Computed values

Within r²SCAN+U, CrCuAgF6 (11-1) (space group C2/c) (terminated by a half-occupied layer of Ag over F and Cu) is found to have a depth of empty surface states below the conduction band minimum of 0.59 eV and a mean of the two principal surface stresses (tension positive) of 0.0 N/m.
Within r²SCAN, ZrBa4N4 (-113) (space group P-1) (terminated by BaN over Ba2ZrN2, BaN and BaN) is found to have a depth of empty surface states below the conduction band minimum of 0.93 eV and a mean of the two principal surface stresses (tension positive) of 1.3 N/m.
Within r²SCAN, alpha-AlLi3H6 (11-20) (terminated by a half-occupied layer of Li over 2 H) is found to have a depth of empty surface states below the conduction band minimum of 0.41 eV and a mean of the two principal surface stresses (tension positive) of -0.1 N/m.
Within r²SCAN, RhY2SrO6 (11-1) (space group P2_1/c) (terminated by O over Y2O and O) is found to have a depth of empty surface states below the conduction band minimum of 0.11 eV and a mean of the two principal surface stresses (tension positive) of 2.3 N/m.
TaCu2AgSe4 (001) (space group P-42m) (terminated by a half-occupied layer of Ag over 2 Se) was studied in r²SCAN+rVV10, where its depth of empty surface states below the conduction band minimum equals 0.28 eV and its mean of the two principal surface stresses (tension positive) equals 0.0 N/m.
ordered Mg0.5Cd0.5Te (010) (space group Amm2) (terminated by a half-occupied layer of CdTe over MgTe) was studied in r²SCAN+rVV10, where its depth of empty surface states below the conduction band minimum equals 0.11 eV and its mean of the two principal surface stresses (tension positive) equals 0.1 N/m.
Within r²SCAN, PtCa4O6 (01-12) (space group R-3c) (terminated by a half-occupied layer of Ca over O, O, Ca and PtO) is found to have a depth of empty surface states below the conduction band minimum of 1.22 eV and a mean of the two principal surface stresses (tension positive) of 1.6 N/m.
Within r²SCAN, the (114) surface of CuAl3As2Se2 (space group P-4m2) (ending in CuAl3As2Se2 over CuAl3As2Se2) is found to have a depth of empty surface states below the conduction band minimum of 0.53 eV and a mean of the two principal surface stresses (tension positive) of 0.6 N/m.
Ru3Sr2O8 (110) (space group C2/m) (terminated by O over O and Sr) was studied in r²SCAN, where its depth of empty surface states below the conduction band minimum equals 0.17 eV and its mean of the two principal surface stresses (tension positive) equals 1.4 N/m.
Within r²SCAN+rVV10, the (001) surface of C6H6CuN8O4 (space group P21/c) (ending in N (out of ON2) over N, CH, ON (out of ON2) and N) is found to have a depth of empty surface states below the conduction band minimum of 1.23 eV and a mean of the two principal surface stresses (tension positive) of 0.0 N/m.
Within r²SCAN, Mo2Cu3O9 (121) (space group P-1) (terminated by a half-occupied layer of O over Cu) is found to have a depth of empty surface states below the conduction band minimum of 0.22 eV and a mean of the two principal surface stresses (tension positive) of -0.4 N/m.
3R-AlCuO2 (11-20) (terminated by AlCuO2 over AlCuO2) was studied in r²SCAN, where its depth of empty surface states below the conduction band minimum equals 0.26 eV and its mean of the two principal surface stresses (tension positive) equals 1.0 N/m.